DFT results

r2SCAN+rVV10 predicts that the band of the symmetric Mo-O stretch of O bonded to Mo (one mode per cell) at the reacting site after the step O-H* + MoO2Cl2 → O-MoO2Cl* + HCl on Si(100)-2×1 saturated with one OH and one H per dimer (OH groups aligned on one side of the row) (1.2 nm² per periodic cell) (remark: not checked against measurements; this method's intensities are noisy on Si and Ge, and weak ones by twofold or more; the product may have lower forms) has an IR band intensity per simulation cell (electric field along the surface normal) of 3.6 km/mol.
r2SCAN+rVV10 gives the band of the Hf-O stretch of OH bonded to Hf (the lower in wavenumber of 2 such; one mode per cell) at the reacting site after the step Hf-O-H* + SiCl4 → Hf-O-SiCl3* + HCl (earlier: HfCl4 binds at O-H and loses Cl as HCl, then H2O replaces the grafted group's Cl with OH, releasing HCl (three times)) on α-cristobalite SiO2(101) slab bearing 4.9 single silanols (≡Si-OH) per square nanometer of surface (1.6 nm² per periodic cell) (remark: not checked against measurements; the product may have lower forms) an IR band intensity per simulation cell (electric field along the surface normal) of 0.7 km/mol.